First-principles data

LDA run on bilayer of α-In2Se3-type Al2Se3 (fourfold side down) sliding from AbBcA BcCaB to AbBcA CaAbC stacking, site order: bottom to top, uppercase = anion (remark: not checked against measurements; rough, as the gap is nearly or fully closed; a change to the β form may be easier than sliding) finished: sliding barrier (out of AbBcA BcCaB stacking) = 15.82 meV per unit cell, sliding barrier per area (out of AbBcA BcCaB stacking) = 1.326 meV/Å², sliding barrier (out of AbBcA CaAbC stacking) = 11.66 meV per unit cell
rev-vdW-DF2 run on an antiparallel bilayer of SnS2 sliding from AbC AcB to AbC BaC stacking, under a vertical pressure of 8 GPa, sites lettered from the bottom, anions in capitals (remark: not checked against measurements; this method probably binds layers somewhat too strongly) finished: sliding activation barrier E_a = 92.43 meV per unit cell, activation energy per unit area for layer sliding = 7.897 meV Å⁻²